With DD-PBE0 + transition-state theory with r²SCAN prefactors, we obtain for amorphous indium gallium zinc oxide (In:Ga:Zn = 2:3:1 in atomic ratio) with interstitial hydrogen (mean of the values at the individual sites) (remark: a learned potential made the glass; not checked against measurements; in r2SCAN it would probably ionise first at some sites) a log10 of the lowest-barrier hop's rate per second (charge -1, H moves among the metals, at 100 °C) of 0.8.

Calculations on interstitial oxygen in amorphous indium zinc oxide (In:Zn = 1:2) (mean of the values at the individual sites) with HSE06 (relaxed in HSE06) + transition-state theory with r²SCAN prefactors (remark: a learned potential made the glass; not checked against measurements; it may sooner change its charge at most sites; a lower hop is often missed) yield a log10 of the lowest-barrier hop's rate per second (charge 0, the O-O bond passes to another pair of O, at 100 °C) of -6.1, a log10 of the lowest-barrier hop's rate per second (charge 0, the O-O bond passes to another pair of O, at 250 °C) of -0.5 and a log10 of the lowest-barrier hop's rate per second (charge 0, the O-O bond passes to another pair of O, at 400 °C) of 2.6.

Calculations on amorphous indium gallium zinc oxide (In:Ga:Zn = 2:1:2 in atomic ratio) with interstitial oxygen (mean of the values at the individual sites) with HISS + transition-state theory with r²SCAN prefactors (remark: a learned potential made the glass; not checked against measurements; it may sooner change its charge at most sites; a lower hop is often missed) yield a log10 of the lowest-barrier hop's rate per second (charge 0, the O-O bond passes to another pair of O, at 100 °C) of -10.0, a log10 of the lowest-barrier hop's rate per second (charge 0, the O-O bond passes to another pair of O, at 250 °C) of -3.4 and a log10 of the lowest-barrier hop's rate per second (charge 0, the O-O bond passes to another pair of O, at 400 °C) of 0.3.